Simulation summary

Task: estimate the GGA-PBEsol result for ScYSi2O7 [C2, no. 5].
Answer: calculated widest gap near the Fermi level 4.751 eV and calculated gap between filled and empty levels 4.751 eV

Q: What does GGA-PBEsol give for the (11-20) surface of Nb2CN [P-3m1] (10.5 Å film)?
A: The work function is 4.11 eV.

Task: estimate the GGA-PBEsol result for a Te_P center (site 3 of 6) in ordered Ta0.5Nb0.5P [Cm, no. 8] (site fraction 1/18).
Answer: density of states within about 0.4 eV of the Fermi level 0.247 states/eV per atom

Task: estimate the r²SCAN result for a Hg_Al center (next to 1 As and 3 P) in ordered AlP0.5As0.5 [R3m, no. 160] (biaxially strained by +4.5% in the (0001) plane ({111} in cubic notation), substituted fraction 1/14) (remark: doubtful: it includes the strain energy of another functional's geometry).
Answer: substitution energy 2.18 eV

Task: estimate the r²SCAN result for a P_O center in cubic antiperovskite PbCa3O (site fraction 1/7).
Answer: lattice constant a 4.926 Å, mean distance from the doped site to its 6 nearest neighbours 2.632 Å and change in volume per atom 4.986 %

Task: estimate the PBE+D3(BJ) result for a 2D slab of γ-gallium monoselenide [R3m, no. 160] (2 ML).
Answer: ionization energy 5.49 eV
As measured, GaSe (phase not stated) has an ionisation energy of 5.4 eV.

Task: estimate the GGA-PBE result for a (0001)-oriented surface of dititanium trioxide [R-3c, no. 167] (6.9-Å-thick slab).
Answer: density of states within about 0.2 eV of the Fermi level 1.187 states/eV per atom

Q: What does GGA-PBEsol give for Zn3Hg2Cd4Mg3S12 [P31m, no. 157]?
A: The hole mass (harmonic mean over directions) is 0.391 m_e and the energy of mixing from MgCd2ZnS4 and MgHg2ZnS4 in the P3m1 structure is 0.091 meV/atom.

Task: estimate the r²SCAN result for a P_C center in B1 vanadium(IV) carbide (site fraction 1/16).
Answer: substitution energy 1.49 eV

Q: What does GGA-PBE give for ordered Mg0.4Cd0.6O [C2/m, no. 12]?
A: The lattice constant a is 10.73 Å, the lattice constant b is 3.231 Å and the lattice constant c is 8.044 Å.

Q: What does r²SCAN give for a Mn_Ti center in TiHfGe2Si2 [F222, no. 22] (site fraction 1/6)?
A: The lattice constant a is 4.999 Å, the lattice constant b is 8.605 Å, the lattice constant c is 8.842 Å, the mean distance from the doped site to its 10 nearest neighbours is 2.802 Å and the change in volume per atom is -0.276 %.

Task: estimate the LAK result for a Hf_Zr center in ordered Zr0.25Ti0.75N [Pm-3m, no. 221] (site fraction 1/4).
Answer: density of states within about 0.4 eV of the Fermi level 0.415 states/eV per atom